{"compound": "diffusion of the pair of substitutional S and a vacancy on Cu sites along the (101)[010] symmetric tilt grain boundary in θ-CuAl2", "method": "r2SCAN meta-GGA", "remark": "not checked against measurements; the defect's lowest form includes an antisite, and might come apart; a lower structure of the clean boundary exists", "segregation energy of the defect from the CuAl2 lattice interior (negative = trapped at the boundary) [eV]": -0.90}